First-principles data

clean ruthenium (0001) surface, reaction MoO2Cl2 → MoO2Cl2* (between the inhibitors) at a full inhibitor layer of trimethoxy(propyl)silane (bound by Si(nPr)(OMe)3 → SiC6H15O3* + ½ H2; 1.9 per nm²), 1.57 nm² surface unit cell, gas-phase pressure of 10 Pa; transition-state theory on r²SCAN+rVV10 (remark: not checked against measurements; from a constrained structure, not a true saddle; the adsorbed precursor is ionized, so this holds only at about one per cell; the inhibitors move aside, over an unknown barrier; the top may be a constrained point on the way into the layer; with estimated vibrations); log10 of the first-order pre-exponential factor for reaction of the adsorbed species in s⁻¹ at 400 °C 12.2; log10 k_fwd (k_fwd in s⁻¹, adsorbed reactant) at 400 °C 8.7
amorphous SiO2 with 4.1 OH per nm², reaction [C2H3O2]* + MoO2Br2 → Br* + [C2H3O2]MoO2Br at a full inhibitor layer of acetic acid (bound by AcOH + OH* → C2H3O2* + H2O; 3.4 per nm²), 1.45 nm² cell, gas at 10 Pa; transition-state theory on r²SCAN+rVV10 (remark: not checked against measurements; a higher saddle may lie on the way; an unconfirmed saddle; one patch of a glass that a learned potential made; the slab has a lower form; with estimated vibrations); log10 of the first-order pre-exponential factor for reaction of the adsorbed species in s⁻¹ at 400 °C 13.2; log10 k_fwd (k_fwd in s⁻¹, adsorbed reactant) at 400 °C -0.3